{"compound": "ordered Cd0.25Hg0.75Te", "space_group": "Amm2", "method": "BEEF-vdW", "remark": "without LO-TO splitting", "highest Γ-point phonon frequency [1/cm]": 128}
{"compound": "rubidium copper hafnium sulfide (Rb2Cu2HfS4)", "space_group": "C222", "system": "ε_[001] = +3%, uniaxial", "method": "HSEsol", "remark": "without LO-TO splitting", "highest Γ-point phonon frequency [1/cm]": 395}
{"compound": "La6As2Se3S", "space_group": "C2", "method": "DFT-r2SCAN", "remark": "without LO-TO splitting", "highest Γ-point phonon frequency [1/cm]": 224}
{"compound": "Zn2CdGe3As6", "space_group": "C2", "method": "DFT-PBEsol", "remark": "without LO-TO splitting", "highest Γ-point phonon frequency [1/cm]": 271}